First-principles data

[r2SCAN] CdPd2Y (P63/mmc), at p = 9 GPa: lowest zone-center optical phonon frequency (negative if imaginary) = 61.58 1/cm
[MACE-MPA-0 (machine-learned potential)] Ag3NaS4Ti (P-43m): lowest zone-center optical phonon frequency (negative if imaginary) = 35.88 1/cm
[r2SCAN+D3(BJ)] HgMg3S2Se2 (R3m): lowest zone-center optical phonon frequency (negative if imaginary) = 26.68 1/cm, one-third of the trace of the high-frequency dielectric tensor = 4.964, n_∞ (orientational average) = 2.228
[r2SCAN] NbRuRhAl (I-4m2): lowest zone-center optical phonon frequency (negative if imaginary) = 155.0 1/cm
[rev-vdW-DF2] delta-AuSn, +0.5% strain applied along the [0001] axis: lowest zone-center optical phonon frequency (negative if imaginary) = 48.38 1/cm
[PBEsol] As2In4NP (P3m1): lowest zone-center optical phonon frequency (negative if imaginary) = 32.60 1/cm
[PET-OMat-S (machine-learned potential)] AgAl2Ru2Ti (Cmmm): lowest zone-center optical phonon frequency (negative if imaginary) = 116.7 1/cm
[PBEsol] Mg2SeTe3Zn2 (P-4m2), strained +0.75% in shear between [100] and [001]: lowest zone-center optical phonon frequency (negative if imaginary) = 36.61 1/cm
[PBEsol] BIn3N2P2 (P3m1): lowest zone-center optical phonon frequency (negative if imaginary) = 35.20 1/cm
[EAM (force field)] Ti2Ni (I4/mmm), +2.4% biaxial strain in the (001) plane, other dimensions held: lowest zone-center optical phonon frequency (negative if imaginary) = 194.0 1/cm
[PBEsol] scandium orthotantalate (I-4m2): lowest zone-center optical phonon frequency (negative if imaginary) = 104.9 1/cm, one-third of the trace of the high-frequency dielectric tensor = 4.757, n_∞ (orientational average) = 2.181, birefringence (n_e − n_o) = -0.080
[PET-OMat-S (machine-learned potential)] AgCuSe4SiZn (I-4): lowest zone-center optical phonon frequency (negative if imaginary) = 41.07 1/cm